crystal  space group  system  theory  remark  result  expt.
Nb6Mo5Rh  Immm  -  HSE12  -  density of states within about 0.4 eV of the Fermi level 0.434 states/eV per atom  -
hexagonal Ru-Co compound RuCo3  P-6m2  (11-20)-oriented surface, film 3.8 angstroms in thickness  GGA-PBEsol  -  density of states within about 0.2 eV of the Fermi level 1.305 states/eV per atom; spin polarisation near the Fermi level -41.05 %; largest spin moment on one atom 1.880 μB  -
hR6-CaSi2  -  substitutional Sc impurity at the Ca site (Sc_Ca), 1 out of 8  SevenNet-0 (machine-learned potential)  -  substitution energy -0.05 eV  -
Mn2Ge (manganese germanide)  -  (10-10)-oriented film, thickness of about 14 Å, with substitution of the outermost Mn by Ti  GGA-PBEsol  -  work function 3.89 eV  -
triclinic BaCu8P4 (barium copper phosphide)  P-1  (100)-oriented surface, film 5.0 angstroms in thickness  PET-OMat-S (machine-learned potential)  -  surface energy 1.01 J/m2  -
trigonal ZrPtSe2Te2  P3m1  neutral Zr antisite on the Pt site (Zr_Pt) (next to 3 Se and 3 Te), 36-atom simulation cell  rev-vdW-DF2  -  density of states within about 0.4 eV of the Fermi level 0.364 states/eV per atom  -
monoclinic ScInCrF6 (scandium indium chromium fluoride)  C2  -  GGA-PBEsol  -  shear modulus (Hill average) 9.11 GPa; Young's modulus (Hill average) 24.04 GPa; largest spin moment on one atom 3.200 μB; Poisson's ratio (Hill average) 0.319; longitudinal speed of sound in a polycrystal 3.163 km/s; transverse speed of sound in a polycrystal 1.630 km/s  -
tetragonal Cs2InCl5 (cesium indium chloride)  I4mm  -  GGA-PBEsol  -  shear modulus (Hill average) 4.39 GPa; Young's modulus (Hill average) 11.56 GPa; elastic constant C11 15.11 GPa; elastic constant C12 7.24 GPa; elastic constant C13 8.76 GPa; elastic constant C33 15.45 GPa  -
cubic Ca2RuAlO6 (calcium ruthenium aluminum oxide)  Fm-3m  -  GGA-PBEsol  not the ground state; doubtful  volume 10.7 Å³/atom  -
hexagonal ZrPt3  -  -  LDA  doubtful: it includes the strain energy of another functional's geometry  formation energy -1.08 eV/atom  formation enthalpy = -552 kJ/mol (298 K)
orthorhombic La-Y-Ni compound La2YNi  Pnma  (110)-oriented surface, film 8.6 angstroms in thickness  GGA-PBEsol  -  surface energy 1.01 J/m2  -
tetragonal Sc-Hf-Rh-Zn compound ScHfRhZn  P4mm  -  r²SCAN  -  density of states within about 0.2 eV of the Fermi level 0.730 states/eV per atom; mean Fermi velocity 3.432 10⁵ m/s  -